We ran r2SCAN on F on O's site next to interstitial H in wurtzite BeO in P63mc (in its lowest form at each charge) (remark: not checked against measurements) and found that its lowest principal value of the elastic dipole (positive if it expands the crystal) (charge -2, Fermi level at the valence band top) is 16.0 eV, its middle principal value of the elastic dipole (positive if it expands the crystal) (charge -2, Fermi level at the valence band top) is 18.0 eV and its highest principal value of the elastic dipole (positive if it expands the crystal) (charge -2, Fermi level at the valence band top) is 30.4 eV.
When the reaction AlH3Cl* + NiCl* → AlH2Cl* + NiHCl* on Al/Ni-terminated NiAl(110) is calculated with rev-vdW-DF2, the Al-H distance in the transition state (breaking bond) is 2.40 Å, the H-Ni distance in the transition state (forming bond) is 2.45 Å, the magnitude of the transition state's imaginary frequency (rigid slab) is 443 cm-1, the net Bader charge on the adsorbate in the transition state is -1.31 e and the zero-point correction to the forward barrier is -0.06 eV.
We ran r²SCAN+rVV10 on one Ni atom on free-standing monolayer 1H-WSe2 with O in place of one Se of the upper face (where it lands from below) (remark: this method missed its lab check) and found that its height above the sheet's mid-plane is -2.58 Å.
We ran r²SCAN-D4//ωB97X-D3(BJ) on the gas-phase ion-pair formation e⁻ + CH2ClBr → CH2Cl⁺ + Br⁻ + e⁻ (remark: not checked against measurements) and found that its thermochemical threshold energy at 0 K is 8.19 eV.
We ran PBEsol ΔSCF on HSE06 geometries on an O atom (bonded to 2 Si at 1.63 to 1.64 Å with an angle of 125°; 2.5 Å from the defect's centre; 1.1 Å into the amorphous SiO2 from the interface) at interstitial H (charge +1; 1.4 Å into the Si from the interface) in a stack of SiO₂ on (110) silicon (remark: atoms' shifts narrowly missed their lab check; one small model of the interface) and found that its core-level O 1s binding-energy shift (relative to the mean line inside the amorphous SiO2 without the defect) is -0.43 eV, its initial-state part of the O 1s shift (relative to the mean line inside the amorphous SiO2 without the defect) is 0.65 eV and its final-state (screening) part of the O 1s shift (relative to the mean line inside the amorphous SiO2 without the defect) is -1.08 eV.
When an In atom (bonded to 5 O; 2.71 Å from the defect) at an O vacancy holding one H (charge +1; as H on metal; the missing O was bonded to 2 In and 1 Zn; nearest metals Zn at 1.8 Å, In at 2.1 Å, Zn at 2.7 Å, In at 2.7 Å and Zn at 2.9 Å) in amorphous In-Zn-O with In:Zn = 1:3 is calculated with HSE06 on r²SCAN geometries (remark: such values missed their lab check, which had only other elements; a learned potential made the glass; includes a lasting rearrangement of the glass), the quadrupole coupling C_Q of ¹¹⁵In is 224 MHz.
When bis(ethylcyclopentadienyl)ruthenium adsorbed on a full inhibitor layer of butylamine (bound by BuNH2 → C4H11N*; 1.7 per nm²), less one molecule per cell, on amorphous Si3N4 with 4.3 NH2 and 4.3 NH per nm² (1.16 nm² cell) is calculated with r²SCAN+rVV10 (remark: one patch of a glass that a learned potential made; the slab has a lower form), the shortest distance from the molecule's H to the surface's Si is 2.73 Å, the height of the precursor's Ru above the undisturbed layer's top heavy atom is 0.5 Å and the net Bader charge of the adsorbed molecule is -0.01 e.
When the transition state in the aqueous cleavage of the Hf-O bond of Hf(OH)3-OY(OH)2(H2O) (a cluster model of doped or mixed HfO2) by OH⁻ (3 further explicit waters, etchant at 1 mol/L, hydrolysis; at this point: Hf-O breaks) is calculated with B3LYP-D4/C-PCM, the Hf-O distance (bond to the leaving group) is 3.219 Å and the magnitude of the imaginary frequency is 93 cm-1.
When an O atom (bonded to 3 Zn; 2.72 Å from the defect) at an O vacancy (charge +2; the missing O was bonded to 1 In, 1 Ga and 1 Zn; nearest metals Ga at 2.3 Å, Zn at 2.4 Å, In at 2.5 Å, Ga at 2.7 Å and Zn at 3.2 Å) in amorphous In-Ga-Zn oxide (In:Ga:Zn = 1:3:6) is calculated with HSE06 on r²SCAN geometries (remark: such values missed their lab check; a learned potential made the glass), the quadrupole coupling C_Q of ¹⁷O is 4.64 MHz.
We ran r²SCAN+rVV10 on r²SCAN geometries on an extra La atom in amorphous SiOCN with 11% H (mean over cells' lowest sites) (remark: not checked against measurements; the glass is a bond-switching model) and found that its transition level above valence band (+3/+1) is 0.87 eV.
We ran ωB97M-V//r²SCAN+rVV10 on the reaction O-H* + BCl3 → O-BCl2* + HCl (first ligand exchange) on (0001)-oriented α-Al₂O₃ with a hydroxylated surface, 15.3 bridge-bonded OH per nm² (1.37 nm² cell) (remark: not checked against measurements; other bonds change too) and found that its reaction energy (from the separated reactants to the separated products) is -0.79 eV, its reaction energy (from the separated reactants to the adsorbed products, before desorption) is -1.32 eV and its desorption energy of the gaseous product is 0.54 eV.
When gaseous nPrNH2⁺ (doublet, cation of: propylamine) is calculated with ωB97X-D3(BJ), the zero-point energy is 3.275 eV.
We ran B3LYP-D4/C-PCM with no outer waters on aqueous [Ag(OH)2]⁻ (linear, singlet) and found that its highest harmonic wavenumber is 3796 cm-1.
When a surface Co atom (bonded to H and 9 Co; level with the adsorbate-free surface's top heavy atom; one of 4 alike) beside reacted SiH3(NiPr2) (split into C6H15NSi (on Co) and 2 × H (on Co)) on clean Co(0001) (coverage 1.19 per nm²) is calculated with RPBE ΔSCF on r²SCAN+rVV10 geometries (remark: its lab check passed, but had no case like this; its calibration, in a metal, may not carry over; other products may be lower; about the mean of a spin-split line), the core-level Co 2p3/2 binding energy (from the Fermi level, calibrated to one measured line) is 778.19 eV.
We ran rev-vdW-DF2 on one V atom on free-standing monolayer 1H-TaS2 with one Ta vacancy (remark: not checked against measurements; the atom falls into the opening, which then holds it; a hop in from further out wasn't calculated; leaving the opening costs more) and found that its barrier to pass through the sheet from where it lands is 0.00 eV.
We ran r2SCAN on an In atom (bonded to 5 O; 3.44 Å from the defect) at an O vacancy (charge +2; the missing O was bonded to 1 In and 2 Ga; nearest metals In at 1.9 Å, Ga at 2.0 Å, Ga at 2.1 Å, In at 3.3 Å and In at 3.4 Å) in amorphous In-Ga-O with In:Ga = 1:2 (remark: such values missed their lab check, which had only other elements; a learned potential made the glass; includes a lasting rearrangement of the glass) and found that its quadrupole coupling C_Q of ¹¹⁵In is -212 MHz and its field-gradient asymmetry η is 0.74.
When IrH(CO)₄ + AlCl₃ → IrCl(CO)₄ + AlHCl₂ (gas-phase ligand exchange) is calculated with collision-limit rate theory on r²SCAN-D4//ωB97X-D3(BJ) (remark: not checked against measurements; no saddle was found, and the real rate may be far lower; one step's saddle wasn't found in DFT), the log10 of an upper bound on the rate constant in cm³ molecule⁻¹ s⁻¹ (100 °C, high-pressure limit) is -31.1, the log10 of an upper bound on the rate constant in cm³ molecule⁻¹ s⁻¹ (200 °C, high-pressure limit) is -26.4, the log10 of an upper bound on the rate constant in cm³ molecule⁻¹ s⁻¹ (300 °C, high-pressure limit) is -23.3 and the log10 of an upper bound on the rate constant in cm³ molecule⁻¹ s⁻¹ (400 °C, high-pressure limit) is -21.2.
We ran PBEsol on cubic Ge in Fd3̄m (in tension along [111], other stresses relaxed) (remark: the same calculation in r2SCAN missed its lab check) and found that its ideal tensile strength (first peak of the true stress) is 13.7 GPa.
When the first transition state in the aqueous oxidation of the Ge-Si bond of GeH-Si at a corner of a ten-atom cage cut from silicon and capped with H, as on a (111) face, with Si elsewhere (a cluster model of SiGe) by HO2⁻ (3 further explicit waters, etchant at 1 mol/L, multistep oxidation; at this point: Si-O forms) is calculated with ωB97M-V/SMD//B3LYP-D4, the Ge-Si Wiberg bond order (bond to the leaving group) is 0.93, the intrinsic atomic orbital charge on the central Ge is -0.13 e and the intrinsic atomic orbital charge on the leaving Si is 0.33 e.
We ran HSE06 on A15 InNb₃ (r2SCAN structure) (remark: the lattice has imaginary phonons at 295 K in one or more functionals) and found that its ballistic conductance per area (across the (001) plane) is 0.792 ×10¹⁵ S/m², its ballistic conductance per area (across the (110) plane) is 0.834 ×10¹⁵ S/m² and its ballistic conductance per area (across the (111) plane) is 0.846 ×10¹⁵ S/m².
We ran r2SCAN on wurtzite Al0.75Sc0.25N with Zn on 8.33% of the cation sites and Hf on 8.33% of the cation sites (stress-free, one quasi-random Al28Sc12Hf4Zn4N48 cell) and found that its longitudinal sound speed along c at open circuit is 7.75 km/s.
We ran r²SCAN+rVV10 on tetragonal (P42/nmc) HfO₂ co-doped with 12.5 at.% Ga and 12.5 at.% Ta (cation basis) (stress-free, one quasi-random Hf24Ga4Ta4O64 cell) (remark: the tetragonal cell is distorted, and is tetragonal only on average) and found that its density is 9.910 g/cm³.
When the reaction In-O + H2O → In-OH + H-O of one molecule with one In-O bond in glassy InGaZnO₄ (at one 2.12 Å bond picked for a low transition state, with the attacked In bonded to 6 O, and the leaving O to 1 Zn and 2 In at angles of 116° and 138° to the bond) is calculated with r²SCAN+rVV10 (remark: a learned potential made the glass; other bonds change too), the zero-point correction to the energy of the molecule beside the bond before it reacts (relative to the free gas and the empty glass) is 0.09 eV.
When an H atom (neighbours Zn at 1.75 Å (which has 3 O), Ga at 1.88 Å (4 O); nearest O at 2.55 and 2.59 Å; H at 1.77 Å) with the most spin in its sphere at an O vacancy holding two H (charge +1; as two H on metals; the missing O was bonded to 2 Ga and 1 Zn; nearest metals Zn at 1.8 Å, Ga at 1.9 Å, Ga at 2.2 Å, Ga at 3.0 Å and Ga at 3.3 Å) in amorphous Ga-Zn-O with Ga:Zn = 2:1 is calculated with LAK on r²SCAN geometries (remark: a learned potential made the glass; the structure isn't a minimum in HSE06; this form is never the stable one in HSE06), the isotropic ¹H hyperfine coupling is 687 MHz, the principal ¹H hyperfine value (smallest in size) is 682 MHz, the principal ¹H hyperfine value (middle in size) is 686 MHz and the principal ¹H hyperfine value (largest in size) is 693 MHz.
When one Kr atom on free-standing graphene with a six-atom hole (one ring) is calculated with transition-state theory on r²SCAN+rVV10 (remark: not checked against measurements; rough, by a factor of ten or more; no tunnelling), the log10 of the rate of crossing the barrier through the sheet in s⁻¹ (per opening, from the gas at 1 bar, 25 °C) is -1.9, the log10 of the prefactor for crossing the barrier through the sheet in s⁻¹ (per opening, from the gas at 1 bar, 25 °C) is 5.9, the log10 of the rate of crossing the barrier through the sheet in s⁻¹ (per opening, from the gas at 1 bar, 400 °C) is 2.6 and the log10 of the prefactor for crossing the barrier through the sheet in s⁻¹ (per opening, from the gas at 1 bar, 400 °C) is 6.1.
We ran r²SCAN+rVV10 on wurtzite GaN with Ca on 16.7% of the cation sites and Ti on 16.7% of the cation sites ((0001) film at +2% biaxial strain, one quasi-random Ga32Ca8Ti8N48 cell) (remark: not checked against measurements) and found that its static permittivity perpendicular to c (at fixed strain) is 12.35 and its static permittivity along c (at fixed strain) is 14.31.
When the gas-phase dissociation Ir(chd)⁺ → Ir + chd⁺ (chd: 1,3-cyclohexadiene) is calculated with ωB97M-V//ωB97X-D3(BJ) (remark: not checked against measurements; unsure, as CCSD(T) disagrees; includes a large, rough spin-orbit shift), the dissociation energy at 0 K is 4.04 eV.
When the Al–vacancy pair (V_Ir–Al_Ir) in fcc Ir (in the lowest form on its migration path) is calculated with PBEsol (remark: this method missed its lab check), the lowest principal value of the elastic dipole (positive if it expands the crystal) is -13.7 eV, the middle principal value of the elastic dipole (positive if it expands the crystal) is -13.3 eV and the highest principal value of the elastic dipole (positive if it expands the crystal) is -12.1 eV.
We ran HSE06 on Hf₀.₅Zr₀.₅O₂ (polar orthorhombic Pca2₁) doped with Mn on 3.12% of the cation sublattice and charge-balanced by vacancies on 1.56% of O sites (stress-free, one quasi-random Zr16Hf15MnO63 cell) (remark: not checked against measurements) and found that its mean optical permittivity is 4.52.
When randomly distributed Al_Cu substitutional defects in tetragonal Al₂Cu in I4/mcm (11.9 per 100 lattice sites, or 36% of the Cu sites) is calculated with PBEsol, the typical distance from Cu to the nearest Cu is 2.50 Å, the typical distance from Cu to the nearest Al is 2.47 Å and the typical distance from Al to the nearest Al is 2.67 Å.
We ran r2SCAN on substitutional tin on the indium site with additional hydrogen in the vicinity of the amorphous Al₂O₃/bixbyite In₂O₃(001) interface (3.7 Å into the bixbyite In2O3 from interface 1) (remark: one site in one model; this method missed its lab check) and found that its O-H bond length (charge state +2) is 0.981 Å, its harmonic O-H stretch wavenumber (charge state +2) is 3411 cm-1, its anharmonic O-H stretch wavenumber (charge state +2) is 3161 cm-1, its harmonic O-D stretch wavenumber (charge state +2) is 2483 cm-1 and its anharmonic O-D stretch wavenumber (charge state +2) is 2351 cm-1.
When migration of the S interstitial in cubic RuSi in Pm3̄m is calculated with RPBE + harmonic transition-state theory on rescaled r²SCAN geometries and vibrations (remark: not checked against measurements; the small cell strains the interstitial, raising its energy; the small cell strains the saddle, raising its energy; most of the impurity would be trapped at vacancies, so a measured diffusivity would be lower), the log10 of the diffusivity in m²/s (100 °C) is -20.2, the log10 of the diffusivity in m²/s (400 °C) is -14.3, the log10 of the diffusivity in m²/s (800 °C) is -11.6, the activation energy of diffusion (Arrhenius slope at 400 °C) is 0.98 eV and the log10 of the diffusion prefactor D0 in m²/s (400 °C) is -7.0.